Computed values

Formula, Case, Functional, Remark, Result
a-SiO₂ with a surface OH coverage of 4.1 per nm², "reaction OH* + OctSH → C8H17S* + H2O (OctSH = 1-octanethiol), in-plane cell area 2.90 nm², pressure of the gas 10 Pa", transition-state theory on rev-vdW-DF2//r2SCAN+rVV10, not checked against measurements; one patch of a glass that a learned potential made; the slab has a lower form, "−k_B d ln k_des/d(1/T) of the gaseous product at 250 °C 0.44 eV; lg(k_des/s⁻¹) for gaseous product desorption, T = 250 °C 11.2"
low-density non-crystalline InGaZnO₄ (mass density 4.75 g/cm³), "Zn atom (bonded to 3 O; 2.56 Å from the defect) at an O vacancy holding two H (charge +2; as one H on metal and a hydroxyl; the missing O was bonded to 1 Ga and 2 Zn; nearest metals Ga at 1.8 Å, Zn at 2.5 Å, Zn at 2.8 Å, In at 3.1 Å and Ga at 3.7 Å)", DFT-r2SCAN, such values missed their lab check; a learned potential made the glass, ⁶⁷Zn quadrupole coupling C_Q (eQV_zz/h) 54.2 MHz; η_Q 0.32